DFT results

crystal  symmetry  system  functional  remark  result
an extra V atom in amorphous Ti42C17N41  -  relaxed from the largest voids, mean over sites  PBEsol on r2SCAN geometries  the same calculation in r2SCAN missed its lab check; a learned potential made the glass; single hops understate the barrier to diffusion  minimum migration energy for one hop 1.24 eV; saddle-point solution energy of the lowest-barrier hop vs. bulk V 0.13 eV
(10-14) MgCl₂ surface  -  reaction Mg* + 2 Cl* + 2 NH3(g) → Mg vacancy + MgCl2(NH3)2(g) at a top Mg atom (originally bonded to 5 Cl), cell area 1.56 nm²  rev-vdW-DF2//r2SCAN+rVV10  not checked against measurements  overall energy of reaction per atom etched 0.85 eV
ZnInGaO4  R3m  interstitial Au, in the growth that favours it most, with chemical potentials relative to the elements of 0 eV for Au  r2SCAN with HSE06 band edges  a lower state may be missing; not checked against measurements  energy of formation for net charge +2 with the electron chemical potential at the VBM 0.96 eV; energy of formation for net charge +1 with the electron chemical potential at the VBM 1.51 eV; formation energy ΔE_f with the Fermi level at the center of the bandgap 3.03 eV
the gas-phase dissociative ionization e⁻ + Au(OH) → Au⁺ + OH + 2 e⁻  -  -  r2SCAN-D4//ωB97X-D3(BJ)  not checked against measurements  thermodynamic threshold (T = 0 K) 12.08 eV
substrate-free Hf₀.₅Zr₀.₅O₂ film with a thickness of 6 cation layers, cut parallel to the (001) plane of the polar Pca21 crystal  -  [001] polar axis, layer-by-layer Hf/Zr ordering, H₂O adsorption on both faces (4 per face per 26 Å²), faces assigned by as-cut polarity  r2SCAN on r2SCAN+rVV10 geometries  not checked against measurements; the film left that phase as it relaxed, and what it became depends on the search; some molecules are loosely bound and turn easily; sensitive to the arrangement of H  vacuum level step across the film (positive-polarization side minus negative-polarization side) 0.01 eV
gaseous Nb(NtBu)(NEt2)2⁺  -  singlet, rearranged, cation of: (tert-butylimido)bis(diethylamido)niobium  ωB97X-D3(BJ)  -  shortest Nb–N interatomic distance 1.730 Å
Ca-substituted perovskite SrTiO₃ (4 Ca on Sr sites per 8 formula units)  -  one quasi-random cell, (001) film clamped to the lattice of SrRuO3, space group Pm, pseudocubic axes a ≤ b  DFT-LDA  not checked against measurements; the perovskite cell's tilts and polarity may come from its cation order; for one orientation of the dopants; the cell is polar, so this may be a frozen ferroelectric's response; omits the quantum motion that keeps real SrTiO3 non-polar; includes local shifts around the defects  polarization estimated from nominal ionic charges 29.8 μC/cm²
amorphous SiO₂ with 4.1 OH/nm²  -  reaction C6H12BO3* + H* → C6H13BO3 at a full inhibitor layer of pinacolborane (bound by HBpin + H* → BC6H12O2* + H2; 2.8 per nm²), supercell area of 1.45 nm²  transition-state theory on r2SCAN+rVV10  this method missed its lab check on layers' densities and losses; one patch of a glass that a learned potential made; the loss may only thin the layer; the reference surface relaxed to a lower form; the slab has a lower form  log10(r_net / s⁻¹) per site at 150 °C, competing reactions neglected -8.3; log10(r_net / s⁻¹) per site at 250 °C, competing reactions neglected -4.3; log10(r_net / s⁻¹) per site at 350 °C, competing reactions neglected -1.6; log10(r_net / s⁻¹) per site at 450 °C, competing reactions neglected 0.3
bare cobalt(0001)  -  reaction Ru(EtCp)2 → Ru(EtCp)* + EtCp* (Ru(EtCp)2 = bis(ethylcyclopentadienyl)ruthenium), supercell area of 0.84 nm²  r2SCAN+rVV10  not checked against measurements  energy of the adsorbed products relative to the separated reactants, with surface annealing -2.11 eV
zirconium diboride  P6/mmm  Mo in solid solution, element-rich limits at μ_i = μ_i(pure element) or where a vacancy formation energy reaches zero, other compounds neglected  RPBE on r2SCAN geometries  not checked against measurements; may not be converged with the cell's size; this route is in doubt  activation energy for interstitial diffusion at equilibrium under Zr-rich conditions, referenced to the most stable site 11.07 eV; activation energy for interstitial diffusion at equilibrium under B-rich conditions, referenced to the most stable site 14.06 eV
Y-substituted wurtzite AlN (8.33% of all cation sites) with neighboring c-plane cation layers filled one by one  -  unstrained single-domain Al₄₄Y₄N₄₈ supercell  r2SCAN+rVV10  this method missed its lab check  piezoelectric modulus d33 6.5 pm/V; piezoelectric modulus d31 -2.7 pm/V; piezoelectric modulus d15 -4.2 pm/V; thin-film piezoelectric coefficient d33,f along c, substrate-clamped 4.67 pm/V
cleavage of the In–Sb bond by aqueous OH⁻ in the In(OH)₂(H₂O)-SbH₂ cluster model of InSb  -  with 3 extra water molecules treated explicitly, 1 mol L⁻¹ etchant, via hydrolysis  PBE0-D3(BJ)/SMD//B3LYP-D4  this method missed its lab check; includes the metal's uptake of water; the metal may hold too few waters  ΔG_RC relative to isolated reactants (T = 25 °C) -36.1 kJ mol⁻¹; Gibbs energy of the intermediate relative to the separated reactants (with the bond broken and no new group other than water on the metal, 25 °C) 64.8 kJ/mol; relative free energy of the second transition structure (H transfer) at 25 °C, with the sum of the isolated reactants set to zero 94.9 kJ mol⁻¹; Gibbs free energy of the product complex relative to the separated reactants at 25 °C 32.4 kJ mol⁻¹
dissociation of adsorbed HCOO into adsorbed HCO and O on Mo(110)  -  -  r2SCAN+rVV10//rev-vdW-DF2  not checked against measurements  surface reaction energy ΔE, each adsorbate in its own cell -1.56 eV
[Zn(NH₃)₅]²⁺ + NH₃ = [Zn(NH₃)₆]²⁺ (aqueous)  -  -  ωB97M-V/SMD//B3LYP-D4 with no outer waters  this method missed its lab check; the method's mean absolute error on like measurements is 8.1 log units  common logarithm of the equilibrium binding constant at 25 °C -1.2; standard reaction Gibbs energy at 25 °C 6.9 kJ mol⁻¹
the reaction SiH3N(CH3)2* → SiH2N(CH3)2* + H* on W(110)  -  -  rev-vdW-DF2  it probably has a faster way to split  Si-H separation at the saddle point for the dissociating bond 2.05 Å; abs(ν_imag) at the TS, rigid slab 541 cm-1; total net Bader charge of the adsorbed species in the TS geometry -0.65 e; ΔZPE‡ (forward) -0.05 eV
dissociation of adsorbed RhCl(PF₃)₂ into adsorbed Rh(PF₃)₂ and Cl on Rh(211)  -  -  optB88-vdW//rev-vdW-DF2  the same calculation in rev-vdW-DF2 missed its lab check; it probably has a faster way to split  transition-state level on the energy profile, with the gas-phase reactant as zero -4.16 eV
SnNi₃  P6₃/mmc  -  DFT (PBEsol)  not checked against measurements  ρλ along the a axis at constant λ 19.5 ×10⁻¹⁶ Ω m²; (ρ₀λ)_c, constant mean free path 7.35 ×10⁻¹⁶ Ω m²; directionally averaged resistivity–mean free path product, constant-λ approximation 12.6 ×10⁻¹⁶ Ω m²
NH₂(a) → NH(a) + H(a) on the Si-terminated (111) face of CoSi₂  -  -  rev-vdW-DF2  not checked against measurements  surface reaction energy ΔE, each adsorbate in its own cell 0.80 eV
monoclinic (P21/c) Hf0.5Zr0.5O2 with Y on 12.5% of the cation sites and Ta on 12.5% of the cation sites  -  stress-free, one quasi-random Hf12Zr12Y4Ta4O64 cell  r2SCAN+rVV10  -  mean Z* of Y 3.94 e; mean Z* of Hf 5.21 e; mean Z* of Zr 5.27 e; mean Z* of Ta 6.25 e; mean Z* of O -2.60 e
copper on the gallium site with added hydrogen near the interface of a-Al₂O₃ on a-InGaZnO₄  -  1.9 Å from interface 1 on the amorphous InGaZnO₄ side  TASK  one site in one model; shallow levels aren't counted  preferred charge state for a Fermi level at the valence band top of amorphous InGaZnO₄ 0.00 e; thermodynamically stable charge state for E_F at the a-InGaZnO₄ CBM -1 e
dipolar dissociation (DD) channel e⁻ + CFCl₂Br → F⁻ + [CCl₂Br]⁺ + e⁻ (gas phase)  -  -  ωB97M-V//ωB97X-D3(BJ)  not checked against measurements  thermodynamic threshold (T = 0 K) 9.09 eV
polar orthorhombic (Pca21) ZrO2 with Ce on 12.5% of the cation sites, with the dopants filling adjacent cation planes in turn, normal to the polar phase's b axis  -  stress-free, Zr28Ce4O64 cell, uniform polarization reversal with the polar and spacer layers swapping roles  DFT (PBEsol)  not checked against measurements  barrier height for polarization switching 18.8 meV per formula unit; reaction energy of polarization switching, E_final − E_initial, without dopant rearrangement 0.0 meV per formula unit; spontaneous polarisation along c, taken as half the switched charge 46.3 μC/cm²
clean TiC(100)  -  full inhibitor layer of butanethiol (bound by BuSH → C4H9S* + H*), 2.5 molecules per nm² in a 1.21 nm² surface cell  r2SCAN+rVV10  this method missed its lab check on layers' densities and losses  mean reaction energy, ΔE_rxn, per molecule -1.45 eV; re-adsorption reaction energy of the least strongly bound molecule -1.24 eV
gaseous BClI2  -  name: chlorodiiodoborane  ωB97M-V//ωB97X-D3(BJ)  -  contribution of iodine 5p atomic orbitals to the molecular orbital that loses an electron on vertical ionization 98 %; r.m.s. radius of the orbital that loses an electron on vertical ionisation 2.4 Å